[HSE06] CdIn₂S₄ (cadmium indium sulfide) (Imma): calculated bandgap = 1.22 eV [expt.: CdIn2S4 (Fd-3m): band gap 2.28 eV (300 K, indirect, absorption)]